DFT results

Crystal	Space group	Theory	Result
Au₃Ca₂Ga₄Sb	#115	DFT-r2SCAN	nearest-neighbour Au–Ga distance 2.48 Å; nearest-neighbour Ga–Sb distance 2.75 Å; nearest-neighbour Ca–Au distance 3.30 Å
La12Ni6P	Im-3	DFT-r2SCAN	nearest-neighbour Ni–Ni distance 2.57 Å; nearest-neighbour La–Ni distance 2.75 Å; nearest-neighbour La–P distance 3.61 Å
C₆Fr₂IrLiN₆	#225	DFT-r2SCAN	nearest-neighbour C–N distance 1.16 Å; nearest-neighbour Ir–C distance 2.01 Å; nearest-neighbour Li–N distance 2.20 Å; nearest-neighbour Fr–N distance 3.83 Å
Ga₂H₃O₉P₃	#176	DFT-r2SCAN	nearest-neighbour H–P distance 1.39 Å; nearest-neighbour P–O distance 1.51 Å; nearest-neighbour Ga–O distance 1.89 Å
AlFe₂Si	#225	DFT-r2SCAN	nearest-neighbour Fe–Al distance 2.40 Å; nearest-neighbour Fe–Si distance 2.40 Å
La2Ni3Zn2	C2/m	DFT-r2SCAN	nearest-neighbour Ni–Zn distance 2.50 Å; nearest-neighbour Ni–Ni distance 2.51 Å; nearest-neighbour La–Ni distance 2.89 Å
Rb3Tm2PuS6	C2/m	r2SCAN+rVV10	nearest-neighbour Tm–S distance 2.72 Å; nearest-neighbour Pu–S distance 2.80 Å; nearest-neighbour Rb–S distance 3.26 Å
Ag₂Au₉Zn	#123	DFT-r2SCAN	nearest-neighbour Au–Au distance 2.84 Å; nearest-neighbour Au–Zn distance 2.84 Å; nearest-neighbour Ag–Au distance 2.90 Å
TaNbNiPd	P4mm	DFT-r2SCAN	nearest-neighbour Ta–Ni distance 2.57 Å; nearest-neighbour Nb–Pd distance 2.71 Å; nearest-neighbour Ta–Pd distance 2.71 Å
Zr7Pd3	P63mc	DFT-r2SCAN	nearest-neighbour Zr–Pd distance 2.70 Å
F₆MgNaRb₂	#225	DFT-r2SCAN	nearest-neighbour Mg–F distance 1.97 Å; nearest-neighbour Na–F distance 2.26 Å; nearest-neighbour Rb–F distance 2.99 Å
BiSc6Te5	C2/m	r2SCAN+rVV10	nearest-neighbour Sc–Te distance 2.92 Å; nearest-neighbour Bi–Sc distance 2.95 Å
InNiRhTi	#216	DFT-r2SCAN	nearest-neighbour Ni–In distance 2.68 Å; nearest-neighbour Ti–Ni distance 2.68 Å; nearest-neighbour Ti–Rh distance 2.68 Å
Sc2Mn3Ge	Ama2	DFT-r2SCAN	nearest-neighbour Mn–Mn distance 2.50 Å; nearest-neighbour Mn–Ge distance 2.59 Å; nearest-neighbour Sc–Ge distance 2.94 Å
F₆Li₂Tc	#136	DFT-r2SCAN	nearest-neighbour Tc–F distance 1.94 Å; nearest-neighbour Li–F distance 1.99 Å
Fr₂PbTl₂	#15	DFT-r2SCAN	nearest-neighbour Tl–Tl distance 3.17 Å; nearest-neighbour Tl–Pb distance 3.18 Å; nearest-neighbour Fr–Tl distance 4.07 Å
B₂MoO₆	#5	DFT-r2SCAN	nearest-neighbour B–O distance 1.40 Å; nearest-neighbour Mo–O distance 1.76 Å
CdO₈Pb₂U	#65	DFT-r2SCAN	nearest-neighbour U–O distance 2.03 Å; nearest-neighbour Pb–O distance 2.14 Å; nearest-neighbour Cd–O distance 2.23 Å
C₈H₆N₂O	#14	r2SCAN+rVV10	nearest-neighbour H–O distance 0.99 Å; nearest-neighbour C–H distance 1.08 Å; nearest-neighbour C–N distance 1.15 Å; nearest-neighbour C–C distance 1.39 Å
Be₂Cl₈CsMn	#2	r2SCAN+U+rVV10	nearest-neighbour Be–Cl distance 1.95 Å; nearest-neighbour Mn–Cl distance 2.34 Å; nearest-neighbour Cs–Cl distance 3.46 Å
AgGe₄Ni₃Y₂	#115	DFT-r2SCAN	nearest-neighbour Ni–Ge distance 2.31 Å; nearest-neighbour Ag–Ge distance 2.52 Å; nearest-neighbour Y–Ge distance 3.10 Å
BaSe₃Y₂	#164	r2SCAN+rVV10	nearest-neighbour Y–Se distance 2.89 Å; nearest-neighbour Ba–Se distance 3.22 Å
Ge₂SiV₅	#140	DFT-r2SCAN	nearest-neighbour Si–Si distance 2.37 Å; nearest-neighbour V–V distance 2.37 Å; nearest-neighbour V–Ge distance 2.52 Å
CeGeHIr	#187	DFT-r2SCAN	nearest-neighbour Ir–H distance 1.85 Å; nearest-neighbour Ce–H distance 2.55 Å; nearest-neighbour Ir–Ge distance 2.55 Å